Calculated properties

r²SCAN predicts that an atomically thin sheet of beta-divanadium pentoxide (1-layer) (remark: doubtful) has a directional harmonic mean hole mass ⟨1/m_h*⟩⁻¹ of 4.241 m₀.
GGA-PBEsol predicts that Al2 As6 Ga1 In3 in Pm (remark: doubtful: the gap is so narrow that the bands may be inverted) has a directional harmonic mean hole mass ⟨1/m_h*⟩⁻¹ of 0.063 m₀.
PBE+D3 predicts that Ga3 In3 S2 Se4 in Cm has a directional harmonic mean hole mass ⟨1/m_h*⟩⁻¹ of 0.206 m₀.
BLYP+D3 gives Mg3ZnSO3 in Amm2 a directional harmonic mean hole mass ⟨1/m_h*⟩⁻¹ of 0.547 m₀.